First-principles data

TM run on RhPt2 intermetallic (space group I4/mmm), neutral Pt vacancy (V_{Pt}), Pt-rich limit, 27-atom supercell (remark: doubtful: it includes the strain energy of another functional's geometry) finished: formation energy = 1.6 eV
r2SCAN+SOC run on scandium rhodium boride (Sc2Rh6B) (space group Fm-3m) finished: density of states N(E) averaged over approximately EF ± 0.2 eV = 0.605 states/eV per atom
SOGGA run on vanadium tin oxide (V3SnO8) (space group P1), Sb on the vanadium site (Sb_{V}) (site 3 of 3), 1 out of 9 finished: calculated electronic gap between occupied and empty levels = 0.000 eV
r2SCAN run on Ga2Al3AsSb4(010) slab (space group Cm), 6.4 Å thin film finished: IP = 5.1 eV